DFT results

## amorphous In2O3 (a-In2O3), O atom (bonded to 4 In; 3.61 Å from the defect) at an O vacancy (charge +2; the missing O was bonded to 4 In; nearest metals In at 2.3 Å, In at 2.5 Å, In at 2.5 Å, In at 2.7 Å and In at 3.7 Å)
LAK on r2SCAN geometries results
remark: such values missed their lab check; a learned potential made the glass
¹⁷O NMR quadrupolar coupling parameter C_Q: 2.86 MHz

## amorphous In-Zn oxide (In:Zn = 2:1), O atom (bonded to 2 In and 2 Zn; 3.42 Å from the defect) at an O vacancy holding one H (charge +1; as H on metal; the missing O was bonded to 1 In and 2 Zn; nearest metals Zn at 1.9 Å, In at 1.9 Å, Zn at 2.4 Å, In at 3.4 Å and In at 3.5 Å)
LAK on r2SCAN geometries results
remark: such values missed their lab check; a learned potential made the glass; the sign means little, as η is near 1
¹⁷O NMR quadrupolar coupling parameter C_Q: 1.48 MHz

## amorphous In-Ga oxide (In:Ga = 2:1), O atom (bonded to 3 In; 3.55 Å from the defect) at an O vacancy (charge +2; the missing O was bonded to 3 In and 1 Ga; nearest metals In at 2.3 Å, Ga at 2.4 Å, In at 2.5 Å, In at 3.2 Å and Ga at 3.5 Å)
HSE06 on r2SCAN geometries results
remark: such values missed their lab check; a learned potential made the glass
¹⁷O NMR quadrupolar coupling parameter C_Q: 5.81 MHz

## amorphous oxide with a metal composition of In:Ga:Zn = 1:3:6, O atom (bonded to 2 Ga and 1 Zn; 3.75 Å from the defect) at interstitial H (charge -1; as a hydroxyl; nearest metals Zn at 2.4 Å, Zn at 2.4 Å, Ga at 2.6 Å, In at 2.7 Å and Ga at 3.0 Å)
HSE06 on r2SCAN geometries results
remark: such values missed their lab check; a learned potential made the glass; metals trap two of the electrons, and in HSE06 such forms are almost never as stable as charge +1; includes a lasting rearrangement of the glass
¹⁷O NMR quadrupolar coupling parameter C_Q: 5.49 MHz